Computed values

| formula | space group | system | functional | remark | result |
|---|---|---|---|---|---|
| ZB InP | - | migration of the S_P–Vac_P pair, path: the lowest for long-range travel, charge +2 | HSE06 | the pair may not be bound; the same calculation in r2SCAN missed its lab check | pressure derivative of the migration barrier, dE_m/dP 7.4 Å3; minimum ∂Em/∂ε_biax over orientations, (001) plane, tensile strain positive -126 meV/%; dE_m/dε for in-plane biaxial strain, (001) plane (ε > 0 in tension, max. over orientations) 140 meV/%; min. dE_m/dε over orientations (uniaxial stress ∥ [110], tensile ε > 0) -92 meV/%; upper limit over orientations of the slope of hopping barrier versus tensile strain, uniaxial loading along [110] 74 meV/% |
| rhombohedral LaAlO₃ | R3̄c | Ag interstitial migration, path: the lowest for long-range travel, charge +2 | PBEsol | rough, as the host's stress is far from linear; depends on the cell's size; not checked against measurements | pressure derivative of the migration barrier, dE_m/dP 4.2 Å3 |
| C | Fd-3m | As migration by the interstitial mechanism, path: the lowest for long-range travel, charge -1 | r2SCAN | a change of spin could lower the barrier; a rival form or path lies close; this method missed its lab check | pressure derivative of the migration barrier, dE_m/dP 2.0 Å3; minimum ∂Em/∂ε_biax over orientations, (001) plane, tensile strain positive -297 meV/%; dE_m/dε for in-plane biaxial strain, (001) plane (ε > 0 in tension, max. over orientations) 29 meV/%; min. dE_m/dε over orientations (uniaxial stress ∥ [110], tensile ε > 0) -483 meV/%; upper limit over orientations of the slope of hopping barrier versus tensile strain, uniaxial loading along [110] 226 meV/% |
| α-GaN | - | Fe interstitial migration, path: the lowest for long-range travel within one plane, charge +1 | HSE06 | a rival form or path lies close; a loosely converged saddle; not checked against measurements | pressure derivative of the migration barrier, dE_m/dP 2.2 Å3 |
| hafnon (HfSiO₄) | - | Ag interstitial migration, path: the lowest for long-range travel along one line, charge 0 | PBEsol | a rival form or path lies close; not checked against measurements | pressure derivative of the migration barrier, dE_m/dP -0.4 Å3 |
| fcc Au | - | migration of the Mo_Au–Vac_Au pair, path: the lowest for long-range travel | RPBE | the same calculation in PBEsol missed its lab check | pressure derivative of the migration barrier, dE_m/dP 4.7 Å3; minimum ∂Em/∂ε_biax over orientations, (111) plane, tensile strain positive -29 meV/%; dE_m/dε for in-plane biaxial strain, (111) plane (ε > 0 in tension, max. over orientations) -12 meV/%; min. dE_m/dε over orientations (uniaxial stress ∥ [100], tensile ε > 0) -59 meV/%; upper limit over orientations of the slope of hopping barrier versus tensile strain, uniaxial loading along [100] 25 meV/% |
| bromellite (BeO) | - | Cr interstitial migration, path: the lowest for long-range travel within one plane, charge +3 | PBEsol | a rival form or path lies close; not checked against measurements | pressure derivative of the migration barrier, dE_m/dP -0.5 Å3 |
| 3C-GaP | - | migration of the As_P–Vac_P pair, path: the lowest for long-range travel, charge -1 | r2SCAN | a rival form or path lies close; not checked against measurements | pressure derivative of the migration barrier, dE_m/dP 7.9 Å3; minimum ∂Em/∂ε_biax over orientations, (001) plane, tensile strain positive -153 meV/%; dE_m/dε for in-plane biaxial strain, (001) plane (ε > 0 in tension, max. over orientations) 117 meV/%; min. dE_m/dε over orientations (uniaxial stress ∥ [110], tensile ε > 0) -119 meV/%; upper limit over orientations of the slope of hopping barrier versus tensile strain, uniaxial loading along [110] 113 meV/% |
| cubic Sc₂O₃ | - | Mn interstitial migration, path: the lowest for long-range travel, charge +3 | PBEsol | a rival form or path lies close; not checked against measurements | pressure derivative of the migration barrier, dE_m/dP 4.8 Å3 |
| cubic Y₂O₃ | Ia3̄ | migration of the Ga_Y–Vac_Y pair, path: the lowest for long-range travel, charge -3 | r2SCAN | a rival form or path lies close; not checked against measurements | pressure derivative of the migration barrier, dE_m/dP 8.8 Å3; minimum ∂Em/∂ε_biax over orientations, (001) plane, tensile strain positive -151 meV/%; dE_m/dε for in-plane biaxial strain, (001) plane (ε > 0 in tension, max. over orientations) 53 meV/%; min. dE_m/dε over orientations (uniaxial stress ∥ [110], tensile ε > 0) -83 meV/%; upper limit over orientations of the slope of hopping barrier versus tensile strain, uniaxial loading along [110] 126 meV/% |
| wurtzite ZnO | - | Pt interstitial migration, path: the lowest for long-range travel within one plane, charge 0 | r2SCAN | a rival form or path lies close; not checked against measurements | pressure derivative of the migration barrier, dE_m/dP -0.1 Å3; dE_m/dε for in-plane biaxial strain, (001) plane (ε > 0 in tension) -58 meV/%; min. dE_m/dε over orientations (uniaxial stress ∥ [100], tensile ε > 0) -37 meV/%; upper limit over orientations of the slope of hopping barrier versus tensile strain, uniaxial loading along [100] 6 meV/% |
| Ag | Fm-3m | Pt migration by the vacancy mechanism, path: the lowest for long-range travel, on Ag's site, paired with a vacancy of Ag | RPBE | a rival form or path lies close; the same calculation in PBEsol missed its lab check | pressure derivative of the migration barrier, dE_m/dP 4.3 Å3; minimum ∂Em/∂ε_biax over orientations, (111) plane, tensile strain positive -31 meV/%; dE_m/dε for in-plane biaxial strain, (111) plane (ε > 0 in tension, max. over orientations) -16 meV/%; min. dE_m/dε over orientations (uniaxial stress ∥ [100], tensile ε > 0) -57 meV/%; upper limit over orientations of the slope of hopping barrier versus tensile strain, uniaxial loading along [100] 24 meV/% |